DFT results

KPrS2 (potassium praseodymium sulfide) (R-3m)
functional: r2SCAN+rVV10
quadrupole coupling size (S): 0.172 MHz
highest NQR line (S): 0.086 MHz

ScIrCuSn intermetallic (F-43m), Sn-119 Moessbauer spectrometry
functional: DFT-r2SCAN
isomer shift against CaSnO3 or SnO2 (Sn): 1.26 mm/s
quadrupole splitting (Sn): 0.00 mm/s

Pt7Cu2 (P-31m)
functional: DFT-r2SCAN
mean Bader basin volume (Pt): 15.8 Å³
mean Bader basin volume (Cu): 10.3 Å³

Ba2Sr6Ni (Fm-3m)
functional: DFT-r2SCAN
hydrostatic bulk modulus: 11.8 GPa

Ca4Tl3Sn intermetallic (P4/mmm)
functional: DFT-r2SCAN
states at the Fermi level: 0.45 per eV per atom

MgInF3 (magnesium indium fluoride) (C2/m)
functional: DFT-r2SCAN
r2SCAN gap without the coupling: 2.50 eV

CeNi2Al3 (P6/mmm)
functional: DFT-r2SCAN
wavelength (dip in reflectance): 520 nm
reflectance (dip in reflectance): 42 %

BaLaCoNbO6 (P1)
functional: r2SCAN+U
nearest neighbours (Nb–O): 1.96 Å
nearest neighbours (Co–O): 2.10 Å
nearest neighbours (La–O): 2.44 Å
nearest neighbours (Ba–O): 2.63 Å

LaGa2Al3 intermetallic (C2/m)
functional: DFT-r2SCAN
elastic constant (C46): 21.4 GPa

manganic sulfate (C2/c)
functional: r2SCAN+U
field gradient Vzz (Mn): 1.41 ×10²¹ V/m²
field gradient's asymmetry (Mn): 0.87
quadrupole coupling size (Mn): 11.3 MHz
highest NQR line (Mn): 3.04 MHz

beryllium aluminate (Pnma)
functional: DFT-r2SCAN
mean Bader charge (Be): 1.75 e
mean Bader charge (Al): 2.59 e
mean Bader charge (O): -1.73 e

CoRuAl2 intermetallic (P4/mmm)
functional: DFT-r2SCAN
mean Bader charge (Co): -1.71 e
mean Bader charge (Ru): -2.30 e
mean Bader charge (Al): 2.00 e